Simulation summary

formula; space group; theory; remark; top optical phonon [cm⁻¹]
Ga3InNAs3; Pmm2; DFT-PBEsol; without LO-TO splitting; 403